Compound, Space group, Theory, CBM effective mass [m_0]
PbCu₂(TeO₃)₂Cl₂, "P2₁, monoclinic", r²SCAN, 8.10